First-principles data

With r2SCAN+rVV10, we obtain for TiS2 in Pa-3 (remark: doubtful: it includes the strain energy of another functional's geometry) an E − E(Fd-3m) of 295.6 meV/atom.
With PBE, we obtain for β-Si₃N₄ (remark: doubtful: it includes the strain energy of another functional's geometry) an E − E(Fd-3m) of -135.4 meV/atom.